Computed values

crystal, case, functional, remark, result
gaseous TiCl2(NH2)2, name: diamidodichlorotitanium, ωB97X-D3(BJ), -, Hirshfeld charge on Ti 0.51 e; q_Hirshfeld per Cl atom -0.19 e; charge on each amido ligand (Hirshfeld) -0.07 e
gaseous TiOCl⁺, "singlet, cation of: chlorooxotitanium", ωB97X-D3(BJ), -, Hirshfeld charge on Ti 1.21 e; Hirshfeld charge on O -0.22 e; Hirshfeld charge on Cl 0.01 e
gaseous TiClBr3⁻, "doublet, anion of: tribromochlorotitanium", ωB97X-D3(BJ), -, Hirshfeld charge on Ti 0.21 e; Hirshfeld charge on Cl -0.29 e; q_Hirshfeld per Br atom -0.30 e; Hirshfeld spin population on the Ti atom 0.90; Hirshfeld spin population on the Cl atom 0.02; per-atom Br Hirshfeld spin population 0.02
gaseous TiCl3(OEt)⁻, "doublet, anion of: trichloro(ethoxo)titanium", ωB97X-D3(BJ), -, Hirshfeld charge on Ti 0.33 e; lowest Hirshfeld partial charge on any Cl atom -0.35 e; max. Hirshfeld charge on one Cl atom -0.34 e; sum of Hirshfeld atomic charges over the ethoxo ligand -0.29 e; Hirshfeld spin population on the Ti atom 0.90; lowest Hirshfeld spin population on a single Cl atom 0.02
gaseous Ti(SH)⁺, "triplet, cation of: (sulfanyl)titanium", ωB97X-D3(BJ), -, Hirshfeld charge on Ti 1.03 e; sum of Hirshfeld atomic charges over the SH fragment -0.03 e; Hirshfeld spin population on the Ti atom 1.99; Hirshfeld spin population on the sulfanyl ligand 0.01
gaseous TiF(NMe2)⁺, "doublet, cation of: (dimethylamido)fluorotitanium", ωB97X-D3(BJ), -, Hirshfeld charge on Ti 1.00 e; Hirshfeld charge on F -0.22 e; net charge on the dimethylamino ligand from Hirshfeld population analysis 0.22 e; Hirshfeld spin population on the Ti atom 1.03; Hirshfeld spin population on the F atom 0.00; spin population (Hirshfeld) on N(CH3)2 -0.03
gaseous Ti(MeCp)F3⁻, "doublet, anion of: trifluoro(methylcyclopentadienyl)titanium", ωB97X-D3(BJ), -, Hirshfeld charge on Ti 0.39 e; methylcyclopentadienyl ligand charge (Hirshfeld) -0.34 e; lowest Hirshfeld partial charge on any F atom -0.38 e; max. Hirshfeld charge on one F atom -0.34 e; Hirshfeld spin population on the Ti atom 0.87; integrated Hirshfeld spin density on the methylcyclopentadienyl ligand 0.05
gaseous TiH3Cl⁻, "doublet, anion of: chlorotrihydridotitanium", ωB97X-D3(BJ), -, Hirshfeld charge on Ti 0.10 e; q_Hirshfeld per H atom -0.24 e; Hirshfeld charge on Cl -0.37 e; Hirshfeld spin population on the Ti atom 0.97; per-atom H Hirshfeld spin population 0.01; Hirshfeld spin population on the Cl atom 0.02
gaseous TiCl(OMe)2⁻, "triplet, anion of: chlorodimethoxotitanium", ωB97X-D3(BJ), a ground state's spin is unsure, Hirshfeld charge on Ti 0.21 e; Hirshfeld charge on Cl -0.46 e; partial charge on each coordinated methoxy group in the Hirshfeld scheme -0.37 e; Hirshfeld spin population on the Ti atom 1.85; Hirshfeld spin population on the Cl atom 0.07; Hirshfeld spin on each OCH3 ligand 0.04
gaseous TiCl(OMe)3, name: chlorotrimethoxotitanium, ωB97X-D3(BJ), -, Hirshfeld charge on Ti 0.60 e; Hirshfeld charge on Cl -0.24 e; partial charge on each coordinated methoxy group in the Hirshfeld scheme -0.12 e
gaseous TiCp(OMe)2⁻, "singlet, anion of: (cyclopentadienyl)dimethoxotitanium", ωB97X-D3(BJ), a ground state's spin is unsure; more diffuse functions might bind the anion more; the ion is at best metastable, Hirshfeld charge on Ti 0.18 e; Hirshfeld charge on the Cp ligand -0.43 e; lowest Hirshfeld charge on a single methoxo ligand -0.38 e; highest charge on one methoxido ligand from Hirshfeld population analysis -0.37 e
gaseous TiBr, name: titanium monobromide, ωB97X-D3(BJ), -, Hirshfeld charge on Ti 0.29 e; Hirshfeld charge on Br -0.29 e; Hirshfeld spin population on the Ti atom 2.94; Hirshfeld spin population on the Br atom 0.06
gaseous TiH4⁺, "doublet, rearranged, cation of: titanium tetrahydride", ωB97X-D3(BJ), -, Hirshfeld charge on Ti 0.81 e; q_Hirshfeld per H atom 0.05 e; Hirshfeld spin population on the Ti atom 1.03; per-atom H Hirshfeld spin population 0.00
gaseous TiCpH3, name: (cyclopentadienyl)trihydridotitanium, ωB97X-D3(BJ), -, Hirshfeld charge on Ti 0.37 e; Hirshfeld charge on the Cp ligand 0.11 e; Hirshfeld charge per terminal H on the central Ti atom -0.16 e
gaseous Ti(CH2SiMe3)Cl3⁺, "doublet, cation of: trichloro(trimethylsilylmethyl)titanium", ωB97X-D3(BJ), the ion is at best metastable, Hirshfeld charge on Ti 0.49 e; Hirshfeld charge on the trimethylsilylmethyl ligand 0.60 e; q_Hirshfeld per Cl atom -0.03 e; Hirshfeld spin population on the Ti atom 0.20; Hirshfeld spin population on the trimethylsilylmethyl ligand 0.79; per-atom Cl Hirshfeld spin population 0.00
gaseous TiCpMe3⁻, "doublet, anion of: (cyclopentadienyl)trimethyltitanium", ωB97X-D3(BJ), -, Hirshfeld charge on Ti 0.32 e; Hirshfeld charge on the Cp ligand -0.30 e; Hirshfeld group charge of each methyl ligand -0.35 e; Hirshfeld spin population on the Ti atom 0.87; Hirshfeld spin population of the cyclopentadienyl (Cp) group 0.07; Hirshfeld spin population on each methyl ligand 0.03
gaseous Ti(NH2)(NMe2)2⁺, "singlet, cation of: amidobis(dimethylamido)titanium", ωB97X-D3(BJ), -, Hirshfeld charge on Ti 0.78 e; amido ligand charge (Hirshfeld) -0.04 e; Hirshfeld charge per dimethylamido ligand 0.13 e
gaseous TiEtCl, name: chloro(ethyl)titanium, ωB97X-D3(BJ), -, Hirshfeld charge on Ti 0.41 e; q_Hirshfeld(Et) -0.12 e; Hirshfeld charge on Cl -0.29 e; Hirshfeld spin population on the Ti atom 1.92; Hirshfeld spin pop. on Et 0.06; Hirshfeld spin population on the Cl atom 0.02
gaseous TiCl3I⁻, "doublet, anion of: trichloroiodotitanium", ωB97X-D3(BJ), -, Hirshfeld charge on Ti 0.22 e; q_Hirshfeld per Cl atom -0.31 e; Hirshfeld charge on I -0.32 e; Hirshfeld spin population on the Ti atom 0.90; per-atom Cl Hirshfeld spin population 0.03; Hirshfeld spin population on the I atom 0.03
gaseous TiCl3(OCH2CF3), "name: trichloro(2,2,2-trifluoroethoxo)titanium", ωB97X-D3(BJ), -, "Hirshfeld charge on Ti 0.49 e; q_Hirshfeld per Cl atom -0.13 e; Hirshfeld charge on the 2,2,2-trifluoroethoxo ligand -0.08 e"
gaseous TiCpF3⁺, "doublet, cation of: (cyclopentadienyl)trifluorotitanium", ωB97X-D3(BJ), -, Hirshfeld charge on Ti 0.73 e; Hirshfeld charge on the Cp ligand 0.78 e; q_Hirshfeld per F atom -0.17 e; Hirshfeld spin population on the Ti atom 0.07; Hirshfeld spin population of the cyclopentadienyl (Cp) group 0.87; lowest Hirshfeld spin population on a single F atom 0.00
gaseous TiH2F2⁺, "doublet, rearranged, cation of: difluorodihydridotitanium", ωB97X-D3(BJ), -, Hirshfeld charge on Ti 1.11 e; q_Hirshfeld per H atom 0.11 e; q_Hirshfeld per F atom -0.17 e; Hirshfeld spin population on the Ti atom 0.97; per-atom H Hirshfeld spin population 0.02; per-atom F Hirshfeld spin population 0.00
gaseous Ti(SH)4⁻, "doublet, anion of: tetrakis(sulfanyl)titanium", ωB97X-D3(BJ), -, Hirshfeld charge on Ti 0.19 e; charge per SH group (Hirshfeld) -0.30 e; Hirshfeld spin population on the Ti atom 0.90; Hirshfeld spin population on each sulfanyl ligand 0.02